Simulation summary

At the rev-vdW-DF2 level, N₂H₄* → 2 NH₂* on I-precovered Mo(321) (6.3 I/nm²) (1.11 nm² surface supercell) (remark: the barrier may be too high, as the path starts above the reactants' lowest state) shows a N-N distance in the transition state (breaking bond) of 1.86 Å, a magnitude of the transition state's imaginary frequency (rigid slab) of 548 cm-1, a net Bader charge on the adsorbate in the transition state of -0.26 e and a zero-point correction to the forward barrier of -0.11 eV.
At the rev-vdW-DF2 level, the surface reaction (CH₃)₂NNH₂* → N(CH₃)₂* + NH₂* on the (0001) facet of Ru precovered with 1.9 1,3-CHD nm⁻² (1.59 nm² cell, chd: 1,3-cyclohexadiene) shows a N-N distance in the transition state (breaking bond) of 1.88 Å, a magnitude of the transition state's imaginary frequency (rigid slab) of 378 cm-1, a net Bader charge on the adsorbate in the transition state of -0.12 e and a zero-point correction to the forward barrier of -0.10 eV.
At the rev-vdW-DF2 level, the cleavage of adsorbed N₂H₄ into 2 surface-bound NH₂ fragments on the (111) surface of iridium already carrying 3.1 acetylacetonate groups per square nanometer (1.61 nm² cell, acac: acetylacetonate) (remark: the layer has a lower arrangement that the search missed; the search may have missed a lower arrangement of the layer) shows a N-N distance in the transition state (breaking bond) of 2.05 Å, a magnitude of the transition state's imaginary frequency (rigid slab) of 242 cm-1, a net Bader charge on the adsorbate in the transition state of -0.01 e and a zero-point correction to the forward barrier of -0.13 eV.